Calculated properties

formula & case & functional & remark & net Bader charge on the atoms originating from the gas at the transition state [e] & Bader charge summed over all atoms from the incoming gas in the adsorbed-product configuration [e] \\
\hline
α-cristobalite SiO2(101) with 4.9 single silanols per nm² & etch step (*O)2SnF2 + HF(g) → (*O)SnF3···*OH (HF adding across the Sn-O back bond; once the site has reacted with 1 HF; Sn in place of the reacting Si atom; the site also has a dative bond to *OH), 1.63 nm² cell & r²SCAN+rVV10 & charges from the smooth valence density & -0.04 & -0.03 \\